{"formula": "Σ7(123) GB in Ir", "xc": "r2SCAN meta-GGA", "GB energy [J m⁻²]": 1.52, "GB expansion eGB [Å]": 0.293, "RA [fΩ m²]": 0.7359}
{"formula": "a Σ9(114) grain boundary in Cu", "xc": "PET-MAD (a learned potential)", "GB energy [J m⁻²]": 0.685, "GB expansion eGB [Å]": 0.160}
{"formula": "Mo Σ13(320) GB (configuration 2)", "xc": "r2SCAN meta-GGA", "GB energy [J m⁻²]": 2.18, "GB expansion eGB [Å]": 0.244, "RA [fΩ m²]": 0.6061}
{"formula": "grain boundary on the (21-30) plane in Ru", "xc": "PET-MAD (a learned potential)", "GB energy [J m⁻²]": 1.51, "GB expansion eGB [Å]": 0.228}
{"formula": "a Σ11(332) grain boundary in Rh, second form", "xc": "PET-MAD (a learned potential)", "GB energy [J m⁻²]": 1.30, "GB expansion eGB [Å]": 0.273}